Simulation summary

At the r2SCAN+rVV10 level, Rb₂NiP₂ (Cmcm) shows an energy of formation of -0.56 eV per atom.
According to r²SCAN, Na₇Te₂F₃ (P4/mmm) has an energy of formation of -2.01 eV per atom.
According to r2SCAN with spin-orbit coupling, NaCaBi (Pnma) has a spin splitting at the valence edge in r2SCAN of 0.000 meV, a Rashba coefficient of the valence edge in r2SCAN of 0.00 eV Å, a spin splitting at the conduction edge in r2SCAN of 0.000 meV, a Rashba coefficient of the conduction edge in r2SCAN of 0.00 eV Å and a valley splitting of the valence edge in r2SCAN of 0.000 meV.
As measured, Y2Si2O7 (C2/m) has a density of 4.05 g/cm³ (keiviite, monoclinic, thortveitite group). According to r²SCAN, β-yttrium disilicate has a density of 4.01 g/cm³, an energy above competing phases of -23 meV/atom and a cohesive energy of 6.91 eV/atom.
According to BSE on r2SCAN, CuNBr (P3̄m1) has a linear dichroism of the N K edge of 16.314 Mb and a depth of the N K edge's first peak under the conduction band by the Bethe-Salpeter equation of 4.3 eV.
At the r²SCAN level, ZrTiAl₆ (Fm3̄m) shows a net moment of 0.00 μB per atom.
According to r²SCAN, half-Heusler ZrPtSn has a volume of 21.6 Å³ per atom.
At the r²SCAN level, HoScB4 (Pmmm) shows a resistivity at 300 K of a square wire 8 nm wide in r2SCAN of 24.1 μΩ cm.